Relaxed structures from a DFT study of N on O's site next to interstitial Cu in Al2O3 (R-3c)

They can include metastable forms, forms that only their symmetry keeps from distorting, and reference structures, such as a clean host or a free molecule. Many lattices were held, and may come from another functional. Learned potentials proposed many of the starting structures, and made any amorphous part.

A supercell with the defect (76 Al, 1 Cu, 1 N and 113 O atoms, charge -1, net moment 1 μB), relaxed in HSE06:
191
Lattice="4.7596 10.9917 -4.3321 7.1393 -9.6178 -4.3321 -11.8989 -1.374 -4.3321" pbc="T T T"
Al 0.008 -0.007 -11.084
Cu -2.264 -1.748 -10.965
Al 0.058 -2.864 -10.597
Al -2.369 1.404 -10.597
Al 2.38 1.377 -10.589
O 4.024 -1.263 -9.754
O 6.189 0 -9.788
O -3.103 2.875 -9.75
O -3.105 -5.464 -9.743
O -0.862 -4.183 -9.686
N -3.137 -2.902 -9.682
O 1.685 -2.88 -9.739
O -0.646 -1.275 -9.698
O 1.476 0.005 -9.749
O -3.317 0.06 -9.709
O -0.722 1.267 -9.734
O 4.023 1.266 -9.749
O 1.651 2.861 -9.746
O -0.918 4.13 -9.738
O -3.112 5.39 -9.747
Al -4.749 -5.486 -8.907
Al 0.019 -5.527 -8.881
Al 2.381 -1.377 -8.906
Al 7.113 -1.374 -8.899
Al 0.004 2.747 -8.904
Al 4.748 2.749 -8.901
Al -4.754 2.751 -8.906
Al -2.38 6.869 -8.904
Al -2.422 -1.395 -8.747
Al 9.445 0.146 -8.682
Al -4.752 -8.234 -8.421
Al -2.371 -4.102 -8.429
Al 2.381 -4.127 -8.419
Al -4.773 0.008 -8.424
Al 0.008 -0.002 -8.426
Al 4.76 0.001 -8.42
Al -2.364 4.116 -8.429
Al 2.374 4.123 -8.424
Al -4.762 8.23 -8.422
O 7.631 -0.042 -7.685
O -3.819 -9.612 -7.58
O -1.647 -8.358 -7.577
O -6.415 -8.259 -7.601
O -4.03 -6.763 -7.573
O 0.727 -6.768 -7.574
O -6.22 -5.478 -7.576
O -1.456 -5.501 -7.559
O 3.307 -5.494 -7.582
O 0.747 -4.243 -7.554
O 5.484 -4.241 -7.587
O -6.41 -2.635 -7.581
O 3.104 -2.641 -7.577
O 7.85 -2.647 -7.617
O 0.933 -1.373 -7.567
O 5.629 -1.402 -7.59
O -6.418 -0.112 -7.575
O -1.643 -0.114 -7.553
O 3.107 -0.111 -7.581
O -4.032 1.484 -7.571
O 0.733 1.484 -7.578
O 5.444 1.513 -7.58
O 10.324 1.714 -7.639
O -6.208 2.739 -7.577
O -1.45 2.744 -7.581
O 3.284 2.756 -7.577
O 8.052 2.777 -7.585
O -3.992 3.983 -7.575
O 0.727 4.009 -7.579
O 5.475 4.018 -7.586
O -6.253 5.534 -7.597
O -1.645 5.605 -7.586
O 3.104 5.605 -7.585
O -3.814 6.87 -7.581
O 0.923 6.866 -7.585
O -6.411 8.11 -7.59
O -1.65 8.132 -7.586
O -4.031 9.722 -7.586
O -4.033 -4.259 -7.545
O -1.639 -2.632 -7.499
O -3.853 -1.339 -7.511
Al -2.38 -6.869 -6.739
Al 2.379 -6.86 -6.74
Al -7.146 -6.835 -6.74
Al -4.76 -2.757 -6.742
Al 0.017 -2.753 -6.727
Al 4.751 -2.755 -6.739
Al 9.488 -2.825 -6.7
Al -7.136 1.367 -6.737
Al -2.376 1.377 -6.739
Al 2.379 1.374 -6.739
Al 7.102 1.404 -6.74
Al -4.689 5.465 -6.734
Al 0.002 5.497 -6.74
Al 4.757 5.495 -6.734
Al -2.388 9.614 -6.74
Al 2.348 -9.601 -6.28
Al -4.756 -5.496 -6.258
Al 4.764 -5.48 -6.263
Al -7.141 -1.38 -6.258
Al 2.383 -1.372 -6.26
Al -9.508 2.707 -6.255
Al -4.756 2.737 -6.258
Al 0.005 2.749 -6.259
Al 4.741 2.756 -6.255
Al -2.371 6.877 -6.261
Al 2.38 6.87 -6.258
Al 7.132 6.866 -6.255
Al -0.008 -5.496 -6.249
Al -2.37 -1.378 -6.195
Al 7.132 -1.374 -6.229
O 4.024 -9.636 -5.498
O 4.052 6.738 -5.46
O 1.62 8.391 -5.484
O 3.83 9.621 -5.474
O 1.642 -8.126 -5.417
O 6.414 -8.103 -5.448
O -0.926 -6.872 -5.41
O 3.827 -6.839 -5.426
O -3.11 -5.614 -5.406
O 1.645 -5.607 -5.411
O 6.415 -5.597 -5.425
O -5.492 -4.01 -5.41
O -0.72 -4.013 -5.401
O 4.018 -4.011 -5.418
O -8.065 -2.752 -5.416
O -3.305 -2.752 -5.394
O 6.184 -2.765 -5.418
O 1.461 -2.745 -5.409
O -10.253 -1.489 -5.415
O -5.497 -1.492 -5.412
O -0.716 -1.48 -5.389
O 4.02 -1.483 -5.407
O -7.869 0.098 -5.409
O -3.103 0.118 -5.398
O 1.653 0.113 -5.416
O 6.383 0.138 -5.404
O -10.439 1.356 -5.415
O -5.68 1.363 -5.419
O -0.918 1.38 -5.419
O 3.827 1.374 -5.413
O -7.856 2.607 -5.405
O -3.101 2.633 -5.416
O 1.651 2.634 -5.414
O 6.392 2.652 -5.416
O -5.457 4.208 -5.389
O -0.726 4.233 -5.42
O 4.027 4.229 -5.412
O -3.279 5.491 -5.419
O 1.462 5.496 -5.419
O 6.225 5.481 -5.428
O -0.731 6.756 -5.43
O 6.408 8.356 -5.423
Al 4.772 -8.15 -4.576
Al -2.376 -4.135 -4.573
Al 2.379 -4.121 -4.569
Al -9.519 -0.01 -4.567
Al -4.767 -0.001 -4.585
Al 0.008 0.011 -4.576
Al 4.752 0.002 -4.571
Al -2.373 4.12 -4.573
Al 2.383 4.116 -4.565
Al 4.756 8.228 -4.578
Al 2.363 -6.857 -4.089
Al -4.768 -2.756 -4.097
Al 0.014 -2.748 -4.091
Al 4.759 -2.745 -4.097
Al -7.145 1.366 -4.094
Al -2.388 1.387 -4.098
Al 2.381 1.367 -4.094
Al -0.001 5.492 -4.097
Al 4.766 5.504 -4.068
O 3.1 -5.373 -3.251
O 0.926 -4.12 -3.252
O -1.647 -2.867 -3.272
O -4.04 -1.251 -3.278
O 0.735 -1.257 -3.252
O -6.225 0 -3.256
O -1.454 0.011 -3.276
O -4.047 1.276 -3.265
O 0.729 1.261 -3.255
O -1.654 2.861 -3.255
O 0.915 4.104 -3.264
O 3.536 7.83 -3.281
O 3.109 -2.858 -3.249
O 3.3 -0.007 -3.248
O 3.109 2.825 -3.241
O 3.109 5.303 -3.235
Al -2.378 -1.376 -2.519
Al 2.38 -1.378 -2.405
Al -0.003 2.754 -2.41
Al 0.007 0.014 -1.937
